Calculated properties

zinc-blende Si0.5Ge0.5, Si vacancy defect neighboring a C substitutional on Si, an ordered alloy, charge -1, spin 1/2, about Cs symmetry, nucleus: C with 4 Ge at 2.07 to 2.09 Å, part of the defect, 4.51 Å from the atom with the most spin by PBEsol on HSE06 geometries (remark: the ground state is unsure; may be spin-contaminated; rough, as it's sensitive to the k-mesh) → A_iso(¹³C) -2.31 MHz, ¹³C anisotropic hyperfine parameter b (A∥ = a + 2b) -0.23 MHz
antipolar orthorhombic (Pbca) Hf0.5Zr0.5O2 with Si on 6.25% of the cation sites, clamped to the polar phase's (111) plane at -3% biaxial strain, in its own lowest orientation, one quasi-random Hf15Zr15Si2O64 cell by r2SCAN+rVV10 → crystal volume per cation-sublattice site 32.00 Å^3, half the trace of the in-plane stress tensor (tensile positive) -9.4 GPa
tungsten disilicide (WSi2) (space group I4/mmm), Na diffusion via vacancies, on the Si sublattice, in a pair with one Si vacancy by r2SCAN (remark: not checked against measurements; activation energies built on it missed their lab check) → migration barrier within the (001) plane 1.05 eV, E_m (3D), upper bound 1.89 eV, E_saddle,max (solute hops) − E_min (solute–vacancy pair) 0.24 eV
gaseous RuOF4 by r2SCAN-D4//ωB97X-D3(BJ) → S–T gap (E_triplet − E_singlet) 12.0 kJ mol⁻¹